Calculated properties

* TaV3B6 in Amm2: r²SCAN density 7.58 g/cm³, energy above competing phases 17 meV/atom, states at Fermi level 0.37 per eV per atom
* K2Cd6Te7 in P42nm: r2SCAN+rVV10 density 5.07 g/cm³, energy above competing phases 67 meV/atom, cohesive energy 2.45 eV/atom
* Ca2GaON in P4/nmm: r²SCAN density 3.99 g/cm³, energy above competing phases 12 meV/atom, cohesive energy 4.72 eV/atom, states at Fermi level 0.08 per eV per atom
* Bi12PtIr15Sb5S15 in R3: r2SCAN+rVV10 density 11.82 g/cm³, energy above competing phases 32 meV/atom, cohesive energy 4.79 eV/atom